| Crystal | Space group | System | Theory | Remark | Result | experiment |
|---|---|---|---|---|---|---|
| lithium zinc nitride | F-43m, cubic | - | DFT-r2SCAN | - | E above hull 0.0 meV atom⁻¹; cohesive energy 3.00 eV per atom; ρ 4.98 g/cm^3 | density 4.61 g/cm³ (antifluorite type) |
| SrZn2 | Imma, orthorhombic | - | DFT-r2SCAN | - | rms Fermi velocity √⟨v_F²⟩ 0.50 ×10⁶ m/s; ω_log 9.1 meV; ħω̄_2 11 meV; electron-phonon coupling constant λ times mean square phonon energy 62 meV²; phonon energy at which the cumulative electron-phonon coupling λ(ω) reaches half its total 9.6 meV; phonon cutoff energy 20 meV | - |
| CdSnGeAsP | P1, triclinic | - | DFT-r2SCAN | - | average second-order on-site IFC of Cd atoms 68 N/m; average second-order on-site IFC of Sn atoms 142 N/m; average second-order on-site IFC of Ge atoms 137 N/m; average second-order on-site IFC of As atoms 143 N/m; average second-order on-site IFC of P atoms 140 N/m | - |
| Cr2WF8 | P-1 | at 300 K | r2SCAN+U | - | third- to second-order force ratio F3/F2 in percent at classical thermal displacements 20; percentage of the inverse lifetime of heat-carrying phonons due to four-phonon collisions 16; coherence contribution to lattice thermal conductivity in percent 18 | - |
| Ta2Pt3S8 | Pbam | - | r2SCAN with spin–orbit coupling | The undoped crystal's own electrons and holes change the coefficient by 10 μV/K or more up to 10¹⁸ per cm³ at 600 K and up to 10¹⁹ at 900 K, and the second set's often at heavier doping and lower temperature too. Those values, of which some even have their sign reversed, hang on the gap, and on giving electrons and holes the same relaxation time. r2SCAN usually makes a gap too narrow. HSE06 gives these bands a gap of 1.15 eV | thermopower S (undoped, a direction, 600 K) 400 μV/K; thermopower S (undoped, a direction, 900 K) 101 μV/K; undoped thermopower at 600 K with ∇T along b 284 μV/K; undoped thermopower at 900 K with ∇T along b 177 μV/K; undoped c-axis Seebeck coefficient at 600 K -591 μV/K; undoped c-axis Seebeck coefficient at 900 K -452 μV/K | - |
| Ag2MgSnS4 | P-42m | - | DFT-r2SCAN | - | average second-order on-site IFC of Ag atoms 45 N/m; average second-order on-site IFC of Mg atoms 103 N/m; average second-order on-site IFC of Sn atoms 217 N/m; average second-order on-site IFC of S atoms 126 N/m | - |
| rutile CrO2 | P42/mnm | - | DFT-r2SCAN | - | Js 0.83 T; Fermi-level spin polarization 100 % | saturation magnetisation 0.616 T (298 K) |
| BaAsS2 | P21/c | holes | r2SCAN with spin–orbit coupling | - | thermoelectric power at 300 K and a carrier density of 1e+18 cm⁻³ 656 μV/K; thermoelectric power at 300 K and a carrier density of 1e+19 cm⁻³ 458 μV/K; thermoelectric power at 300 K and a carrier density of 1e+20 cm⁻³ 259 μV/K; thermoelectric power at 300 K and a carrier density of 1e+21 cm⁻³ 70 μV/K | - |
| Ba2WMoO8 | I-4 | - | DFT-r2SCAN | - | wavenumber of the most intense infrared band 813 cm-1; band strength A of the most intense IR absorption 4043 km/mol; total intensity of the IR-active modes 7388 km/mol; largest ωLO among the polar modes 907 cm-1 | - |
| hexagonal lanthanum trichloride | - | holes in the valence band | r2SCAN with spin–orbit coupling | - | maximum S²σ/τ at 300 K 13 ×10¹⁰ W/(m K² s); maximum S²σ/τ at 600 K 22 ×10¹⁰ W/(m K² s); maximum S²σ/τ at 900 K 27 ×10¹⁰ W/(m K² s) | - |
| KH3Cl4 | R-3c, rhombohedral | - | DFT-r2SCAN | - | rms thermal displacement of K atoms parallel to c at 298 K 0.199 Å; K RMS displacement ⊥ c at 298 K 0.233 Å; rms thermal displacement of H atoms parallel to c at 298 K 0.255 Å; H RMS displacement ⊥ c at 298 K 0.246 Å; rms thermal displacement of Cl atoms parallel to c at 298 K 0.290 Å; Cl RMS displacement ⊥ c at 298 K 0.207 Å | - |
| YCuMgSe3 | P21/m, monoclinic | - | DFT-r2SCAN | - | first-neighbor distance r(Cu–Se) 2.45 Å; first-neighbor distance r(Mg–Se) 2.67 Å; first-neighbor distance r(Y–Se) 2.88 Å | - |
| YPS | P21/m, monoclinic | holes in the valence band | r2SCAN with spin–orbit coupling | - | thermoelectric power at 300 K and a carrier density of 1e+18 cm⁻³ 638 μV/K; thermoelectric power at 300 K and a carrier density of 1e+19 cm⁻³ 440 μV/K; thermoelectric power at 300 K and a carrier density of 1e+20 cm⁻³ 252 μV/K; thermoelectric power at 300 K and a carrier density of 1e+21 cm⁻³ 109 μV/K | - |
| Li2SeO4·H2O | P21, monoclinic | - | DFT-HSE06 | - | electronic part of the relative permittivity (εel) 2.28; refraction index 1.51; birefringence 0.035; optical reflectivity at photon energies below Eg 0.041; optical polarizability 8.00 Å³ per formula unit | - |
| Cs3B6H12Se4Br | P63mc, hexagonal | - | DFT-r2SCAN | - | vibrational Helmholtz free energy at 50 K 147 meV atom⁻¹; vibrational Helmholtz free energy at 100 K 143 meV atom⁻¹; vibrational Helmholtz free energy at 200 K 131 meV atom⁻¹; vibrational Helmholtz free energy at 298 K 113 meV atom⁻¹; vibrational Helmholtz free energy at 600 K 31 meV atom⁻¹; vibrational Helmholtz free energy at 1000 K -121 meV atom⁻¹ | - |
| FeSb2O6 | P42/mnm, tetragonal | - | DFT-PBEsol | - | electrical resistivity at 300 K 39.0 uOhm cm | - |